When Y2InZrN2 (P63/mmc) (spin-orbit: if heavy) is calculated with isotropic Eliashberg theory in r2SCAN, the Tc (iso. Eliashberg, r2SCAN, incl. any SOC correction) is 0.0 K.
When ScB12 (I-42m) (spin-orbit: if heavy) is calculated with isotropic Eliashberg theory in r2SCAN, the Tc (iso. Eliashberg, r2SCAN, incl. any SOC correction) is 2.4 K.
We ran Eliashberg theory (on r2SCAN's linear response, with PBEsol's spin-orbit correction) on LuNi2Cd (Fm-3m) (spin-orbit: if heavy) and found that its Tc (iso. Eliashberg, r2SCAN, incl. any SOC correction) is 0.1 K, its anisotropic Migdal–Eliashberg critical temperature Tc (r²SCAN, SOC-corrected where applicable) is 0.2 K, its r2SCAN electron-phonon coupling constant λ including any spin-orbit correction is 0.39, its r2SCAN logarithmically averaged phonon energy ħω_log, with the spin-orbit coupling correction if any is 9.4 meV, its r2SCAN electronic specific heat coefficient γ, including any spin-orbit correction is 8.47 mJ/(mol K²) and its intrinsic London penetration depth from r²SCAN, with any correction for spin-orbit coupling is 40 nm.
When Y2ZrBeB5 (yttrium zirconium beryllium boride) (P-6m2) (spin-orbit: if heavy) is calculated with isotropic Eliashberg theory in r2SCAN, the Tc (iso. Eliashberg, r2SCAN, incl. any SOC correction) is 3.1 K.
When Y2Zr2N3 (yttrium zirconium nitride) (C2/m) is calculated with isotropic Eliashberg theory in r2SCAN, the Tc (iso. Eliashberg, r2SCAN, incl. any SOC correction) is 0.4 K.
We ran Eliashberg theory (on r2SCAN's linear response, with PBEsol's spin-orbit correction) on HfZr (R-3m) (spin-orbit: if heavy) and found that its Tc (iso. Eliashberg, r2SCAN, incl. any SOC correction) is 10.4 K, its anisotropic Migdal–Eliashberg critical temperature Tc (r²SCAN, SOC-corrected where applicable) is 10.6 K, its electron-phonon coupling constant is 1.18, its logarithmically averaged phonon energy ħω_log is 11.3 meV, its r2SCAN electronic specific heat coefficient γ, including any spin-orbit correction is 14.92 mJ/(mol K²) and its intrinsic London penetration depth from r²SCAN, with any correction for spin-orbit coupling is 51 nm.
When C49 titanium disilicide (Cmcm) (spin-orbit: if heavy) is calculated with isotropic Eliashberg theory in r2SCAN, the Tc (iso. Eliashberg, r2SCAN, incl. any SOC correction) is 0.0 K.
When Y2NiBe2Si (yttrium nickel beryllium silicide) (Pmm2) (spin-orbit: if heavy) is calculated with isotropic Eliashberg theory in r2SCAN, the Tc (iso. Eliashberg, r2SCAN, incl. any SOC correction) is 0.8 K.
When the Li-Al compound LiAl7 (Fm-3m) (spin-orbit: if heavy) is calculated with isotropic Eliashberg theory in r2SCAN, the Tc (iso. Eliashberg, r2SCAN, incl. any SOC correction) is 0.5 K.
We ran isotropic Eliashberg theory in r2SCAN on Y4N3 (yttrium nitride) (I-43m) (spin-orbit: if heavy) and found that its Tc (iso. Eliashberg, r2SCAN, incl. any SOC correction) is 0.0 K.
We ran Eliashberg theory (on r2SCAN's linear response, with PBEsol's spin-orbit correction) on Y2Ir3Si (yttrium iridium silicide) (R-3m) (spin-orbit: if heavy) and found that its Tc (iso. Eliashberg, r2SCAN, incl. any SOC correction) is 3.6 K, its anisotropic Migdal–Eliashberg critical temperature Tc (r²SCAN, SOC-corrected where applicable) is 3.9 K, its electron-phonon coupling constant is 0.68, its r2SCAN logarithmically averaged phonon energy ħω_log, with the spin-orbit coupling correction if any is 13.6 meV, its r2SCAN electronic specific heat coefficient γ, including any spin-orbit correction is 15.28 mJ/(mol K²) and its intrinsic London penetration depth from r²SCAN, with any correction for spin-orbit coupling is 67 nm.
When the Ra-Pd-Au compound Ra2Pd2Au (Cmmm) (spin-orbit: if heavy) is calculated with Eliashberg theory (on r2SCAN's linear response, with PBEsol's spin-orbit correction), the Tc (iso. Eliashberg, r2SCAN, incl. any SOC correction) is 0.0 K, the anisotropic Migdal–Eliashberg critical temperature Tc (r²SCAN, SOC-corrected where applicable) is 0.0 K, the r2SCAN electron-phonon coupling constant λ including any spin-orbit correction is 0.30, the r2SCAN logarithmically averaged phonon energy ħω_log, with the spin-orbit coupling correction if any is 6.7 meV, the r2SCAN electronic specific heat coefficient γ, including any spin-orbit correction is 6.81 mJ/(mol K²) and the electron–phonon coupling constant times mean square phonon energy is 21 meV².
We ran isotropic Eliashberg theory in r2SCAN on Ti2NbGaH (P4/mmm) (spin-orbit: if heavy) and found that its Tc (iso. Eliashberg, r2SCAN, incl. any SOC correction) is 12.7 K.
We ran Eliashberg theory (on r2SCAN's linear response, with PBEsol's spin-orbit correction) on TaNiB2 (tantalum nickel boride) (C2/m) (spin-orbit: if heavy) and found that its Tc (iso. Eliashberg, r2SCAN, incl. any SOC correction) is 0.0 K, its anisotropic Migdal–Eliashberg critical temperature Tc (r²SCAN, SOC-corrected where applicable) is 0.1 K, its r2SCAN electron-phonon coupling constant λ including any spin-orbit correction is 0.32, its r2SCAN logarithmically averaged phonon energy ħω_log, with the spin-orbit coupling correction if any is 31.3 meV, its r2SCAN electronic specific heat coefficient γ, including any spin-orbit correction is 4.94 mJ/(mol K²) and its product λ⟨ω²⟩ of EPC constant and mean square phonon frequency in r2SCAN, with any SOC correction is 683 meV².
We ran isotropic Eliashberg theory in r2SCAN on CuRuSe4 (copper ruthenium selenide) (P21/c) (spin-orbit: if heavy) and found that its Tc (iso. Eliashberg, r2SCAN, incl. any SOC correction) is 0.0 K.
When the Sc-Zr-Tc-Al compound Sc3Zr4Tc16Al (P3m1) (spin-orbit: if heavy) is calculated with isotropic Eliashberg theory in r2SCAN, the Tc (iso. Eliashberg, r2SCAN, incl. any SOC correction) is 14.5 K.
When Mg6B2N (P-6m2) (spin-orbit: if heavy) is calculated with isotropic Eliashberg theory in r2SCAN, the Tc (iso. Eliashberg, r2SCAN, incl. any SOC correction) is 5.7 K.
We ran Eliashberg theory (on r2SCAN's linear response, with PBEsol's spin-orbit correction) on the Ti-Pd-Au compound TiPd5Au2 (P4/mmm) (spin-orbit: if heavy) and found that its Tc (iso. Eliashberg, r2SCAN, incl. any SOC correction) is 0.0 K, its anisotropic Migdal–Eliashberg critical temperature Tc (r²SCAN, SOC-corrected where applicable) is 0.0 K, its r2SCAN electron-phonon coupling constant λ including any spin-orbit correction is 0.21, its r2SCAN logarithmically averaged phonon energy ħω_log, with the spin-orbit coupling correction if any is 13.0 meV, its r2SCAN electronic specific heat coefficient γ, including any spin-orbit correction is 11.30 mJ/(mol K²) and its electron–phonon coupling constant times mean square phonon energy is 53 meV².
When the Ti-Nb-V-Mo compound TiNbV3Mo (R3m) (spin-orbit: if heavy) is calculated with isotropic Eliashberg theory in r2SCAN, the Tc (iso. Eliashberg, r2SCAN, incl. any SOC correction) is 6.0 K.
We ran isotropic Eliashberg theory in r2SCAN on molybdenum diboride (R-3m) (spin-orbit: if heavy) and found that its Tc (iso. Eliashberg, r2SCAN, incl. any SOC correction) is 6.2 K.
When the Y-Tc-Rh compound Y2Tc3Rh (P63/mmc) (spin-orbit: if heavy) is calculated with isotropic Eliashberg theory in r2SCAN, the Tc (iso. Eliashberg, r2SCAN, incl. any SOC correction) is 1.0 K.
When TiNb4BeZn2 (I4/mcm) (spin-orbit: if heavy) is calculated with isotropic Eliashberg theory in r2SCAN, the Tc (iso. Eliashberg, r2SCAN, incl. any SOC correction) is 4.3 K.
We ran isotropic Eliashberg theory in r2SCAN on LiSi3B2 (Cm) (spin-orbit: if heavy) and found that its Tc (iso. Eliashberg, r2SCAN, incl. any SOC correction) is 9.6 K.
We ran isotropic Eliashberg theory in r2SCAN on the Cu-Be compound Cu7Be6 (R-3m) (spin-orbit: if heavy) and found that its Tc (iso. Eliashberg, r2SCAN, incl. any SOC correction) is 0.5 K.
We ran isotropic Eliashberg theory in r2SCAN on Al2B5 (C2/m) (spin-orbit: if heavy) and found that its Tc (iso. Eliashberg, r2SCAN, incl. any SOC correction) is 1.0 K.
When TaNb3C4 (tantalum niobium carbide) (Cmmm) (spin-orbit: if heavy) is calculated with Eliashberg theory (on r2SCAN's linear response, with PBEsol's spin-orbit correction), the Tc (iso. Eliashberg, r2SCAN, incl. any SOC correction) is 13.9 K, the anisotropic Migdal–Eliashberg critical temperature Tc (r²SCAN, SOC-corrected where applicable) is 14.0 K, the electron-phonon coupling constant is 0.94, the logarithmically averaged phonon energy ħω_log is 24.2 meV, the r2SCAN electronic specific heat coefficient γ, including any spin-orbit correction is 12.05 mJ/(mol K²) and the intrinsic London penetration depth from r²SCAN, with any correction for spin-orbit coupling is 39 nm.
When SiB4As3 (P-43m) (spin-orbit: if heavy) is calculated with isotropic Eliashberg theory in r2SCAN, the Tc (iso. Eliashberg, r2SCAN, incl. any SOC correction) is 0.9 K.
We ran isotropic Eliashberg theory in r2SCAN on TiVC2 (titanium vanadium carbide) (I41/amd) (spin-orbit: if heavy) and found that its Tc (iso. Eliashberg, r2SCAN, incl. any SOC correction) is 4.2 K.
When V3N (vanadium nitride) (C2221) (spin-orbit: if heavy) is calculated with isotropic Eliashberg theory in r2SCAN, the Tc (iso. Eliashberg, r2SCAN, incl. any SOC correction) is 1.4 K.
We ran isotropic Eliashberg theory in r2SCAN on MgNbB4 (magnesium niobium boride) (P6/mmm) (spin-orbit: if heavy) and found that its Tc (iso. Eliashberg, r2SCAN, incl. any SOC correction) is 7.9 K.
We ran isotropic Eliashberg theory in r2SCAN on the Ca-Nb-In compound CaNb5In4 (P4/mmm) (spin-orbit: if heavy) and found that its Tc (iso. Eliashberg, r2SCAN, incl. any SOC correction) is 3.8 K.
When Nb2CH (R-3m) (spin-orbit: if heavy) is calculated with isotropic Eliashberg theory in r2SCAN, the Tc (iso. Eliashberg, r2SCAN, incl. any SOC correction) is 2.2 K.